Calculated properties

* AlRu4Sc5 in P4/mmm, no. 123: r²SCAN states at the Fermi level per eV per atom of its element (Sc 3d) 0.45, states at the Fermi level per eV per atom of its element (Ru 4d) 0.41, states at the Fermi level per eV per atom of its element (Al 3p) 0.39
* Tl3SbO7 in Cmcm: r²SCAN states at the Fermi level per eV per atom of its element (Tl 6s) 0.002, states at the Fermi level per eV per atom of its element (Tl 6p) 0.00, states at the Fermi level per eV per atom of its element (Sb 5s) 0.001, states at the Fermi level per eV per atom of its element (Sb 5p) 0.00, states at the Fermi level per eV per atom of its element (O 2p) 0.041